We ran HSE06 on r2SCAN+rVV10 geometries on layered hexagonal AlN doped with 2.08 cat% B, held flat (unstressed, disorder represented by a single Al₄₇BN₄₈ quasirandom cell) (remark: this method missed its lab check) and found that its calculated E_g (counting any defect levels) is 4.52 eV. We ran PBEsol on polar orthorhombic (Pca21) ZrO2 with Ta on 12.5% of the cation sites and compensating vacancies on 3.12% of the cation sites (stress-free, one quasi-random Zr27Ta4O64 cell) (remark: not checked against measurements) and found that its ε_∞ (mean) is 5.59. We ran r2SCAN+rVV10//rev-vdW-DF2 on the reaction Co(CO)2* → Co(CO)* + CO* on Co/Si-terminated CoSi(100) precovered with 8.5 SiCl per nm² (1.17 nm² cell) (remark: the same calculation in rev-vdW-DF2 missed its lab check on clean surfaces' barriers; the layer rearranges into a higher form than its reference, and a lower one may exist; the search may have missed a lower arrangement of the layer; only an estimate, as no saddle converged; the slab's lower magnetic state isn't used) and found that its activation energy from the adsorbed reactant is 0.54 eV and its E_a,rev (from separately adsorbed products) is 1.74 eV. We ran ωB97M-V without VV10//ωB97X-D3(BJ) on gaseous HOBr (name: hypobromous acid) and found that its permanent dipole moment is 1.43 D.